According to PW6B95-D3(BJ) on a saddle from the learned potential OrbMol-v2, the gas-phase abstraction pathway from SiH2Cl2 + OH to SiHCl2 + H2O (remark: not checked against measurements; DFT didn't confirm this saddle) has a transition-state electronic energy relative to the separated reactants (doublet path) of -8.8 kJ/mol. According to PBEsol on r2SCAN geometries, 1/6[11-2](111) slip in cubic ZnS in F-43m, no. 216 (glide set, εxx = εyy = +2% with z along the slip-plane normal) (remark: not checked against measurements) has a unstable stacking fault energy (relaxed only along the normal) of 727 mJ/m² and a fault energy after the whole slip (relaxed only along the normal) of 17.1 mJ/m².